[r2SCAN meta-GGA] Cd2HgSeTe2 (Cm), +1.12% [001]/[010] shear strain (remark: without LO-TO splitting): highest optical phonon frequency at Γ = 173 cm^-1